r2SCANh predicts that O48 Sn8 Ti15 Zr1 in C2, #5 has a computed energy band gap of 3.30 eV.